Computed values

Crystal & Case & Method & Remark & Defect-induced Ru 3d BE shift without final-state effects (one atom 2.8 Å from the defect center, maximum signed value of the 3 site types there) [eV] & Defect-induced initial-state ΔE$_{B}$(Ru 3d) for one atom at a distance of 2.9 Å from the defect center [eV] & Defect-induced initial-state ΔE$_{B}$(Si 2p) for one atom at a distance of 3.1 Å from the defect center [eV] & Defect-induced initial-state ΔE$_{B}$(O 1s) for one atom at a distance of 3.2 Å from the defect center [eV] & Defect-induced initial-state ΔE$_{B}$(O 1s) for one atom at a distance of 3.6 Å from the defect center [eV] & Defect-induced initial-state ΔE$_{B}$(Ru 3d) for one atom at a distance of 3.8 Å from the defect center [eV] \\
\hline
amorphous SiO$_{2}$ sandwiched between Ru(0001) electrodes with 1.1 additional O atoms/nm² & Al on Ru's site (in the electrode's outer plane; nearest its centre are Al at 0.0 Å, O at 1.9 Å and Ru at 2.7 Å) in a stack & PBEsol on r2SCAN geometries & atoms' shifts narrowly missed their lab check; one small model of the interface & -0.09 & -0.22 & 0.08 & -0.10 & 0.06 & -0.09 \\